| compound | system | method | remark | result |
|---|---|---|---|---|
| Ru(0001) (clean surface) | reaction SiH2(NEt2)2 → C8H21N2Si* + H* (by C-H scission; SiH2(NEt2)2 = bis(diethylamino)silane) at a full inhibitor layer of butanethiol (bound by BuSH → C4H9S* + ½ H2; 5.7 per nm²), in-plane cell area 1.57 nm², pressure of the gas 10 Pa | transition-state theory on rev-vdW-DF2//r2SCAN+rVV10 | not checked against measurements; a higher saddle may lie on the way; an unconfirmed saddle; assumes that the H is carried off; the inhibitors move aside, over an unknown barrier; with estimated vibrations | log₁₀ of the net reaction rate per surface site (s⁻¹) at 150 °C, side reactions ignored -34.4; log₁₀ of the net reaction rate per surface site (s⁻¹) at 250 °C, side reactions ignored -28.5; log₁₀ of the net reaction rate per surface site (s⁻¹) at 350 °C, side reactions ignored -24.5 |
| amorphous SiO2 with 4.1 OH per nm² | reaction O-[C10H23Si]* + HfCp(NMe2)3 → O-Hf(C5H5)(NMe2)2* + [C10H23Si]NMe2 (HfCp(NMe2)3 = (cyclopentadienyl)tris(dimethylamido)hafnium) at a full inhibitor layer of (dimethylamino)dimethyl(octyl)silane (bound by SiMe2(nOct)(NMe2) + H* → SiC10H23* + C2H7N; 2.8 per nm²), 1.45 nm² cell | r2SCAN+rVV10 | an unconfirmed saddle; one patch of a glass that a learned potential made; the slab has a lower form | reacting Si-N distance at the transition state 1.89 Å; reacting Hf-O distance at the transition state 2.51 Å; reacting Si-O distance at the transition state 2.22 Å; reacting Hf-N distance at the transition state 2.31 Å |
| bare TiN(100) | reaction RuO4 → RuO3* + O* at a full inhibitor layer of diethyl sulfide (bound by Et2S → C2H5S* + C2H5*; 2.2 per nm²), less one molecule per cell,, 1.78 nm² cell | optB88-vdW//r2SCAN+rVV10 | not checked against measurements; other bonds change too | ΔEr for forming the adsorbed products from the non-interacting reactants -7.07 eV |
| amorphous HfO₂ surface with an OH density of 6.7 nm⁻² and chemisorbed O-Ru(C₆H₆)(chd·H)* formed when Ru(C₆H₆)(chd) reacts at O-H* with H transferred to the chd ligand | reaction Ru(C6H6)(chd·H)* + H2 → RuH(C6H6)* + chd·H2, 1.19 nm² of surface per supercell | optB88-vdW//r2SCAN+rVV10 | not checked against measurements; a lower path may exist; one patch of a glass that a learned potential made; other bonds change too | activation energy from the adsorbed state 0.81 eV; saddle-point energy relative to the isolated reactants 0.65 eV |